{"formula": "phenacite-type Ge3N4", "case": "holes", "xc": "PBEsol on HSE06 bands", "remark": "At their thermal speed the carriers would travel less than 0.5 nm between collisions, so transport in bands, which the calculation assumes, doesn't hold", "phonon cutoff energy [meV]": 115}
{"formula": "tetragonal CuHfGe", "sg": "I4/mmm", "xc": "r2SCAN", "phonon cutoff energy [meV]": 31}
{"formula": "spinel Co2CuS4", "xc": "r2SCAN", "phonon cutoff energy [meV]": 51}
{"formula": "Ta2AlC MAX phase", "sg": "P63/mmc", "xc": "PBEsol + spin-orbit coupling", "phonon cutoff energy [meV]": 87}
{"formula": "orthorhombic AlIrRhY2", "sg": "Imm2", "xc": "r2SCAN", "phonon cutoff energy [meV]": 45}
{"formula": "tetragonal Al5IrY", "sg": "P4/mmm", "xc": "r2SCAN", "phonon cutoff energy [meV]": 50}
{"formula": "hexagonal PdNiSi", "sg": "P-62m", "xc": "r2SCAN", "phonon cutoff energy [meV]": 52}
{"formula": "LuNi2B2C", "sg": "I4/mmm", "xc": "r2SCAN", "phonon cutoff energy [meV]": 160}
{"formula": "half-Heusler MgAuSn", "sg": "F-43m", "xc": "r2SCAN", "phonon cutoff energy [meV]": 28}
{"formula": "tetragonal IrLaGe3", "sg": "I4mm", "xc": "r2SCAN", "phonon cutoff energy [meV]": 34}
{"formula": "paolovite (SnPd2)", "xc": "r2SCAN", "phonon cutoff energy [meV]": 25}
{"formula": "NaBa2O", "sg": "Cmme", "xc": "r2SCAN", "phonon cutoff energy [meV]": 49}
{"formula": "orthorhombic Ti2Ge3Si", "sg": "C222_1", "xc": "r2SCAN", "phonon cutoff energy [meV]": 45}
{"formula": "ε-HfH2", "xc": "r2SCAN", "phonon cutoff energy [meV]": 180}
{"formula": "La12Ni6Si", "sg": "Im-3", "xc": "r2SCAN", "phonon cutoff energy [meV]": 20}
{"formula": "cubic Ga3OsTb", "sg": "Pm-3m", "xc": "r2SCAN", "phonon cutoff energy [meV]": 31}
{"formula": "rhombohedral ZrScN2", "sg": "R-3m", "xc": "r2SCAN", "phonon cutoff energy [meV]": 75}
{"formula": "Sr2CuGe3", "sg": "Fmmm", "xc": "r2SCAN", "phonon cutoff energy [meV]": 32}
{"formula": "tetragonal Zn4MnHf5", "sg": "P4/mmm", "xc": "PBEsol + spin-orbit coupling", "phonon cutoff energy [meV]": 30}
{"formula": "trigonal Zn2Rh3Hf", "sg": "P-3m1", "xc": "PBEsol + spin-orbit coupling", "phonon cutoff energy [meV]": 29}
{"formula": "B2 ZnHo", "xc": "r2SCAN", "phonon cutoff energy [meV]": 18}
{"formula": "thiospinel Rh2CuS4", "xc": "r2SCAN", "phonon cutoff energy [meV]": 48}
{"formula": "orthorhombic PdNdGe2", "sg": "Cmcm", "xc": "r2SCAN", "phonon cutoff energy [meV]": 31}
{"formula": "tetragonal GaZn4Rh5", "sg": "P4/mmm", "xc": "r2SCAN", "phonon cutoff energy [meV]": 32}